First-principles data

Si3GeSn2 [P3m1, #156], -2.25% equibiaxial strain in (0001) / PBEsol / computed band gap E_g 0.00 eV
In3NAs2 [P3m1, #156], -1% equibiaxial strain in (10-10) / HSE06 / computed band gap E_g 0.00 eV
Al2B2AsBi3 [C2, #5], constrained to the Ga2B2AsBi3 lattice / HSE06 / computed band gap E_g 0.56 eV
Au2Cu2TiS4 [I-42m], on the lattice of Ag2Cu2TiS4 / HISS / computed band gap E_g 2.22 eV
Li2SiSe3 [Cc, #9] / HSE06 / computed band gap E_g 3.55 eV
CsKPb2O3 [C2, #5] / HSE06 / computed band gap E_g 2.58 eV
B3N2P [I-4m2], at 20 GPa / GFN1-xTB (tight binding) / computed band gap E_g 3.23 eV
GeSiCSn [P3m1, #156] / HSE06 / computed band gap E_g 0.00 eV
ScZrSnN [P-6m2] / HISS / computed band gap E_g 0.00 eV
FrRb2TaO4 [I-42m, #121], +2% equibiaxial strain in (001) / HSE06 / computed band gap E_g 4.76 eV
CaLaZnIn [F-43m, #216] / HSE06 / computed band gap E_g 0.00 eV
SiBiS3 [P-31m] / LC-ωPBE / computed band gap E_g 5.50 eV